crystal & space group & system & method & remark & result \\
\hline
CsKNa2Te2 & P4mm & neutral Na vacancy, 24-atom cell & r2SCAN meta-GGA & - & largest spin moment on one atom 0.142 μB \\
Pd6Au5Al & Immm & neutral vacancy on the Pd sublattice (next to 2 Al, 6 Au and 5 Pd), cell size N_atoms = 24 & r2SCAN meta-GGA & - & density of states within about 0.4 eV of the Fermi level 0.354 states/eV per atom \\
Cs2PtF6 (cesium hexafluoroplatinate(IV)) & P-3m1 & (10-10) face, thickness t = 10.7 Å & DFT (PBEsol) & - & surface energy 0.17 J/m² \\
InGaBi2 & I-42d & - & DFT (PBEsol) & - & bulk modulus 39 GPa \\
Mo2STe3 & Pmn21 & - & r²SCAN+rVV10+SOC & - & formation energy -0.46 eV per atom \\
AgAsO3 & R-3 & - & HISS & - & calculated band gap 2.96 eV \\
Pt5Cu6 & P1 & neutral interstitial B atom, 33-atom supercell, Pt-rich conditions & BEEF-vdW & doubtful: it includes the strain energy of another functional's geometry & formation energy 0.79 eV \\
Ta3VN4 & P-6m2 & (11-20) surface, 5.8 Å film & r2SCAN meta-GGA & - & surface energy 3.12 J/m² \\
α-quartz germanium dioxide(10-11) surface & P3121 & thickness t = 3.4 Å & r2SCAN meta-GGA & - & ionization potential 7.21 eV \\
SrH2PbO2Br2 & Cm & - & HSE06 hybrid DFT & - & calculated smallest direct gap 4.260 eV \\
ZrInSn2 & P4/mmm & - & DFT (PBEsol) & without LO-TO splitting & highest zone-center phonon frequency 164 cm⁻¹ \\
LaAl4 & Immm & - & DFT (PBEsol) & - & lattice constant a 4.298 Å; lattice constant b 4.301 Å; lattice constant c 11.23 Å \\
CuAgAl2S2Te2 & P1 & - & DFT (PBEsol) & doubtful & static dielectric constant 10.5 \\
TiCoNiAl5 & I4mm & - & DFT (PBEsol) & - & volume 13.5 Å³ per atom \\
Sn4Se3S2 & Cm & - & MACE-MPA-0 (machine-learned potential) & - & transverse speed of sound in a polycrystal 1.712 km/s; elastic Debye temperature 190.9 K \\
ordered Ba2.5Sr2.5Mg & C2/m & neutral vacancy on the Ba sublattice (next to 4 Ba and 8 Sr), 36-atom supercell, referenced to the pure elements & DFT (PBEsol) & - & formation energy 1.01 eV \\